Simulation summary

CuAu-ordered CuAlS₂
functional: r2SCAN+rVV10
calculated smallest direct gap: 1.997 eV
experiment: CuAlS2 (chalcopyrite, I-42d): band gap 3.5 eV

Zr2Nb2B3 (C2/m)
functional: SG4
remark: doubtful: it includes the strain energy of another functional's geometry
formation enthalpy: -0.43 eV/atom

Hf₄GaS₈ (F-43m)
functional: PBEsol
density of states within about 0.4 eV of the Fermi energy: 0.402 states/eV per atom

NiCu (Pm-3m), keeping the IrCu lattice
functional: MS-B86bl
net magnetization: 0.22 μB/atom

C₁₂H₁₁Cl₃CoN₆ (P-1), P = 3 GPa
functional: r2SCAN+rVV10
largest local spin magnetic moment μ_spin: 2.444 μ_B

ordered GaSb₀.₂₅As₀.₇₅ (P6₃mc), keeping the Ga₄SbP₃ lattice
functional: PBEsol
bulk modulus B: 95 GPa

LaY₃Si₄ (Cm), Cm ordered phase, 44% dissimilar pairs
functional: MS0
remark: doubtful: it includes the strain energy of another functional's geometry
formation enthalpy: -0.72 eV/atom

Mg₃VNi₄ (R-3m), -1.6% axial strain in the [11-20] direction
functional: BEEF-vdW
density of states within about 0.2 eV of the Fermi energy: 0.813 states/eV per atom